Within HSE06@PBE, a neutral bismuth-on-antimony antisite in kyawthuite (bismuth antimonate) (cell size N_atoms = 36) is found to have a calculated max. energy gap near EF of 3.060 eV and a calculated electronic gap between occupied and empty levels of 3.060 eV.
The (11-20) surface of SiGe [P3m1] (8.0 Å film, hydrogen-capped) was studied in r2SCAN+SOC, where its ionization potential (IP) equals 4.77 eV.
A substitutional cobalt impurity at the iridium site in A15 Ti3Ir [Pm-3n, No. 223] (1-in-8 replacement) was studied in PET-OMat-S (machine-learned potential), where its substitution energy E_sub equals 1.86 eV.
Within PBE+D3(BJ), a 2D sheet of MnFeSeTe [Pmm2, No. 25] (1 monolayer) is found to have a cleavage energy of 0.63 J m-2.